With DFT-r2SCAN, we obtain for a neutral Ge vacancy (site 8 of 8) in SnGe2 in Pmm2 (24-atom cell) a DOS near E_F (about ±0.4 eV) of 0.228 states/eV per atom.